compound	space group	system	functional	result
HfTaPS	Imm2	-	r²SCAN, harmonic	minimum optical phonon frequency at q = 0 (r2SCAN, imaginary given as negative) 125 cm^-1; ω_max(Γ) (r2SCAN, no LO-TO splitting) 400 cm^-1; minimum r2SCAN phonon frequency at cell-doubling zone-boundary points (negative if imaginary) 66 cm^-1; most negative vibrational frequency with the r2SCAN meta-GGA (0 if all frequencies are real) 0 cm^-1; r²SCAN maximum phonon frequency ω_max 406 cm^-1; avg. phonon freq. (DFT, r2SCAN) 242 cm^-1
AgCu₃O₂	I4₁32	temperature: 600, bands: hse06, carriers: holes, doping: 19	AMSET without the carriers' screening of phonons (r²SCAN's bands fitted to HSE06's, with spin-orbit coupling)	hole mobility at 600 K (AMSET) 11 cm²/(V s); hole drift mobility along the second-best axis at T = 600 K from AMSET 11 cm²/(V s); polar optical phonon (POP) fraction of intrinsic hole scattering at 600 K 88 %; intrinsic hole–polar-phonon scattering rate at 600 K 63.8 per ps; hole mobility at p = 10¹⁹ cm⁻³ and 600 K (AMSET) 8 cm²/(V s); σ (p = 10¹⁹ cm⁻³, 600 K, AMSET) 12 S/cm
(NH₄)₆Zn₆RhF₂₁	R-3	-	HSE	calculated direct band gap 4.52 eV; calculated fundamental gap including spin–orbit effects 4.41 eV
Mg₂Sc₃AlS₈	R-3m	-	r²SCAN	calculated electronic band gap 1.93 eV
BiTa₇O₁₉	P-6c2	-	r²SCANh	total magnetic moment per atom 0.00 Bohr magnetons per atom
Cs₂Cd₅SnSe₈	C2/c	-	HSE	calculated electronic band gap 1.90 eV
S	R-3	(01-12) surface	r²SCAN+rVV10	surface energy γ 0.16 J m⁻²
MgNiO₂	R-3m	temperature: 300, mass of: Mg, mass: 58.7	Boltzmann equation in the hybrid HSE06, with Mg's mass set to 58.7	mean relative phonon linewidth at 300 K (BTE, HSE06, one element's mass changed) 1.85 %; coherence fraction κC/κL at 300 K (HSE06 phonon BTE, one element's mass changed) 1.02 %; proportion of heat-carrying phonon scattering due to 4-phonon interactions at 300 K (Peierls-Boltzmann equation, HSE06 hybrid functional, one element assigned a different mass) 6.0 %; median mean free path for heat conduction at 300 K from the phonon Boltzmann equation with HSE06 and a modified mass for one element 72.4 nm